r2SCAN+rVV10 run on Co2 Ni1 Pd1 (I-4m2, No. 119), neutral vacant Co site (site 2 of 2), 32-atom cell finished: electronic DOS in a window of about ±0.4 eV centered on the Fermi energy = 0.851 states/eV per atom, spin polarization near the Fermi level = -69.54 %, net spin magnetisation per cell = 37.77 μB, largest on-site spin moment = 2.138 μB
PET-MAD-S 1.6+D3(BJ) (machine-learned potential) run on Cu2 Hf1 S1 Se2(001) (C2/m, No. 12), 19.9 Å film finished: surface energy σ = 0.63 J/m2